With r2SCAN, we obtain for a freestanding sheet of SnMgO2 (+3% uniaxial strain along a shortest lattice vector, other dimensions held) (remark: doubtful) an electron affinity of 0.99 eV. With PBE0@PBE, we obtain for a sheet of WSSe (remark: doubtful) an electron affinity of 3.49 eV. Calculations on a freestanding sheet of PbSe with LAK yield an electron affinity of 2.77 eV. Calculations on a freestanding sheet of ordered HfSe1.5S0.5 (+1.6% uniaxial strain along a shortest lattice vector) with PBE yield an electron affinity of 4.99 eV. With r²SCAN+D3(BJ), we obtain for a sheet of SrSn3O4 (remark: doubtful) an electron affinity of 3.64 eV. Calculations on a freestanding sheet of InTe with HSE06 yield an electron affinity of 3.78 eV. With LDA, we obtain for a freestanding sheet of Bi3SbSe6 an electron affinity of 5.33 eV. With PBEsol, we obtain for a freestanding sheet of GaS an electron affinity of 4.15 eV.